Computed values

When an isolated slab with 8 metal-atom layers built from bulk ferroelectric Pca21 Hf0.5Zr0.5O2 in the (011) orientation (polar c axis, alternating Hf and Zr planes, 1×2 supercell, 3 F⁻ adsorbed on the positive surface and 3 O replaced by F on the negative surface per 75 Å² cell) is calculated with r2SCAN on r2SCAN+rVV10 geometries (remark: not checked against measurements), the relative energy of the parent bulk polymorph, referenced to bulk monoclinic P21/c is 54.6 meV per cation and the electron potential energy in vacuum outside the positive polar surface minus that outside the negative one is -0.01 eV.
When a free-standing (112) film of 8 cation layers cut from tetragonal (P42/nmc) ZrO2 (indexed on a 3.6 × 3.6 × 5.2 Å cell, with 3 × (O replaced by 2 F) on each face per 37 Å² cell) is calculated with r2SCAN on r2SCAN+rVV10 geometries (remark: not checked against measurements), the relative energy of the parent bulk polymorph, referenced to bulk monoclinic P21/c is 79.8 meV per cation.
We ran one-shot HSE06 on r2SCAN+rVV10 orbitals and geometries on an isolated slab with 8 metal-atom layers built from bulk ferroelectric Pca21 HfO2 in the (101) orientation (polar axis along c, 2 O per surface replaced by 2 F each, per 36 Å² cell) (remark: not checked against measurements) and found that its relative energy of the parent bulk polymorph, referenced to bulk monoclinic P21/c is 71.9 meV per cation.